First-principles data

Task: estimate the PBEsol result for a (100)-oriented surface of Co3Mo (No. 59) (6.0 Å thick layer).
Answer: surface energy 3.0 J/m2

Q: What does r2SCAN+SOC give for the (100) surface of Mo5Ag (P2/m) (10.7 Å film) (remark: doubtful: it includes the strain energy of another functional's geometry)?
A: The surface energy is 2.8 J/m2.

Task: estimate the HISS result for a (311)-oriented surface of L12 Cu3Pd (No. 221) (5.5 Å thick layer) (remark: doubtful: it includes the strain energy of another functional's geometry).
Answer: surface energy 1.6 J/m2

Task: estimate the r2SCAN result for a (10-10)-oriented surface of VCaGe3 (No. 194) (15.9 Å thick layer).
Answer: surface energy 1.0 J/m2

Task: estimate the r2SCAN+D3(BJ)-ATM result for the (11-20) surface of K4BeP2 (R-3m) (8.3 Å film).
Answer: surface energy 0.5 J/m2

Task: estimate the SG4 result for a (001)-oriented surface of Sn2Cu (No. 62) (5.9 Å thick layer) (remark: doubtful: it includes the strain energy of another functional's geometry).
Answer: surface energy 0.5 J/m2

Task: estimate the PBEsol result for the (110) surface of Sc2RuZn2 (I4/mmm) (4.5 Å film).
Answer: surface energy 1.4 J/m2

Q: What does HSE06 give for a (11-20)-oriented surface of AgSrP (No. 194) (6.5 Å thick layer)?
A: The surface energy is 1.0 J/m2.

Task: estimate the MACE-MPA-0 (machine-learned potential) result for the (100) surface of Sc2Mn2Ga2C (C2/m) (13.0 Å film).
Answer: surface energy 1.8 J/m2

Task: estimate the r2SCAN-L result for a (10-10)-oriented surface of Al3ZnMg3Ge2 (No. 189) (17.5 Å thick layer) (remark: doubtful: it includes the strain energy of another functional's geometry).
Answer: surface energy 0.7 J/m2

Task: estimate the HSE03 result for a (100)-oriented surface of WNbTaSi6 (No. 42) (9.2 Å thick layer) (remark: doubtful: it includes the strain energy of another functional's geometry).
Answer: surface energy 2.3 J/m2

Task: estimate the PBEsol result for a (10-10)-oriented surface of ZnRh3La2 (No. 194) (4.8 Å thick layer).
Answer: surface energy 1.4 J/m2

Task: estimate the HSEsol result for the (100) surface of WFe2Ni (I-4m2) (5.4 Å film) (remark: doubtful: it includes the strain energy of another functional's geometry).
Answer: surface energy 2.8 J/m2

Q: What does r2SCAN+D3(BJ)-ATM give for a (010)-oriented surface of V5Si (No. 65) (12.2 Å thick layer)?
A: The surface energy is 3.4 J/m2.

Task: estimate the HISS result for a (10-10)-oriented surface of BiBa2I (No. 166) (13.1 Å thick layer) (remark: doubtful: it includes the strain energy of another functional's geometry).
Answer: surface energy 0.6 J/m2

Q: What does PBEsol give for the (010) surface of Cd2ZnTe3 (Cc) (20.2 Å film)?
A: The surface energy is 0.3 J/m2.

Q: What does r2SCAN+D3(BJ) give for the (110) surface of Cs2RuCl6 (Fm-3m) (14.3 Å film) (remark: doubtful: it includes the strain energy of another functional's geometry)?
A: The surface energy is 0.1 J/m2.

Task: estimate the PBEsol result for a (110)-oriented surface of Ga2Si2O7 (No. 12) (4.8 Å thick layer).
Answer: surface energy 0.7 J/m2

Q: What does r2SCAN+D4 give for the (11-20) surface of NiAs-type AlP (P63/mmc) (10.7 Å film) (remark: doubtful: it includes the strain energy of another functional's geometry)?
A: The surface energy is 1.1 J/m2.

Q: What does r2SCAN give for the (110) surface of Mg2RhAu (P4/mmm) (6.9 Å film)?
A: The surface energy is 1.3 J/m2.

Task: estimate the MACE-MPA-0 (machine-learned potential) result for the (001) surface of SrReO3 (C2/m) (12.5 Å film).
Answer: surface energy 1.0 J/m2

Q: What does vdW-DF2 give for a (010)-oriented surface of AgH3NBr (No. 11) (11.8 Å thick layer) (remark: doubtful: it includes the strain energy of another functional's geometry)?
A: The surface energy is 0.2 J/m2.

Q: What does PET-OMat-S (machine-learned potential) give for a (110)-oriented surface of AlCo2Si (No. 123) (3.8 Å thick layer)?
A: The surface energy is 1.9 J/m2.

Q: What does r2SCAN give for a (100)-oriented surface of MoTa3 (No. 51) (9.2 Å thick layer)?
A: The surface energy is 2.7 J/m2.

Q: What does r2SCAN give for a (110)-oriented surface of Ni4Pt4CoFe (No. 99) (3.8 Å thick layer)?
A: The surface energy is 2.2 J/m2.

Q: What does LDA give for a (110)-oriented surface of RhMo2V3 (No. 123) (6.4 Å thick layer) (remark: doubtful: it includes the strain energy of another functional's geometry)?
A: The surface energy is 3.1 J/m2.

Q: What does r2SCAN+D3(BJ)-ATM give for a (100)-oriented surface of MgCa2Se3 (No. 71) (8.1 Å thick layer)?
A: The surface energy is 1.0 J/m2.

Task: estimate the HSE06 result for the (11-20) surface of GaAl3As2Sb2 (P3m1) (4.2 Å film).
Answer: surface energy 0.5 J/m2

Q: What does HSE06 give for a (010)-oriented surface of CoHf2Si2 (No. 12) (3.8 Å thick layer) (remark: doubtful: it includes the strain energy of another functional's geometry)?
A: The surface energy is 2.6 J/m2.

Q: What does PET-OMat-S (machine-learned potential) give for a (110)-oriented surface of Al3Cu7 (No. 12) (10.7 Å thick layer)?
A: The surface energy is 1.6 J/m2.

Q: What does LDA give for a (10-10)-oriented surface of Sn4Pb2S3Se3 (No. 164) (3.6 Å thick layer) (remark: doubtful: it includes the strain energy of another functional's geometry)?
A: The surface energy is 0.6 J/m2.

Q: What does WC give for the (110) surface of NbRhAu (I4mm) (4.7 Å film) (remark: doubtful: it includes the strain energy of another functional's geometry)?
A: The surface energy is 1.7 J/m2.